Simulation summary

InGa2AlO6 (space group Pna21); r²SCAN+rVV10; electron density-of-states effective mass 0.28 m0; density of states effective mass of holes m<sub>dh</sub> 23.47 m0; minimum interband spacing to the next-higher band over near-edge electron states 2.34 eV; m*<sub>e</sub> along the lightest axis 0.28 m0; largest principal value of the conduction-band effective mass tensor 0.29 m0; energy separation between the CBM and the opposite-spin conduction band edge 0.00 eV
Fe<sub>2</sub>Co<sub>2</sub>NiAl<sub>5</sub> intermetallic (space group R3m); DFT (r2SCAN); V/N 12.8 Å³ per atom
Fe2CoRu (space group Fm-3m); DFT (r2SCAN); theoretical density 9.09 g/cm^3; energy relative to the most stable decomposition products 55 meV/atom; atomization energy per atom 5.15 eV/atom; D(E<sub>F</sub>) 0.14 per eV per atom
lanthanum cobalt germanide (LaCo<sub>9</sub>Ge<sub>4</sub>) (space group I4/mcm), (112)-oriented surface; DFT (r2SCAN); surface energy σ 1.82 J/m²
GdAg<sub>9</sub>Au<sub>17</sub> intermetallic (space group Imm2); DFT (r2SCAN) (remark: the magnetic order is undecided); maximum local magnetic moment 7.05 Bohr magnetons; saturation magnetization 0.00 T; unsigned degree of spin polarisation at E<sub>F</sub> 0.00 %; FM stabilisation energy against the most favourable competing order -1 meV per magnetic atom
W<sub>7</sub>Re<sub>2</sub>B<sub>4</sub>C<sub>7</sub> (space group P3m1), single copper impurity atom; DFT (r2SCAN); E<sub>sol</sub>(Cu) 2.77 eV; E<sub>sol</sub>(Cu) at the solubility limit 2.77 eV; Cu solute misfit volume ΔV -0.7 Å^3; enthalpy of solution at saturation relative to that from the pure element 0.00 eV
LiMgBeSi<sub>2</sub>B<sub>11</sub> (space group Cmc2<sub>1</sub>); hybrid DFT (HSE06); computed bandgap 1.98 eV
Mg<sub>3</sub>Ge<sub>3</sub>V<sub>2</sub>O<sub>12</sub> (space group I2<sub>1</sub>2<sub>1</sub>2<sub>1</sub>); r²SCAN+U; maximum local magnetic moment 1.50 Bohr magnetons; saturation magnetization 0.00 T; FM stabilisation energy against the most favourable competing order -35 meV per magnetic atom
AcNi2Sb2 (space group P4/nmm); DFT (r2SCAN); V/N 21.2 Å³ per atom
calcium mercury carbide (CaHgC<sub>4</sub>) (space group P6/mmm); r²SCAN+rVV10; B<sub>0</sub> 105 GPa
MgZnGeSeBrCl<sub>3</sub> (space group Pm), point defect S<sub>Cl</sub>; r²SCAN+rVV10, against HSE06's band edges (remark: relaxed again to a c axis 7% shorter than its try's); min(E<sub>T</sub> − E<sub>V</sub>, E<sub>C</sub> − E<sub>T</sub>) for the deepest defect level 1.15 eV; dopant acceptor ionization energy E<sub>A</sub> − E<sub>V</sub> 1.15 eV
wurtzite CdS (space group P6<sub>3</sub>mc); r²SCAN+rVV10; Wulff-shape surface energy Σγ_hkl A<sub>hkl</sub>/ΣA_hkl 0.63 J/m²; flatness of the equilibrium crystal habit 1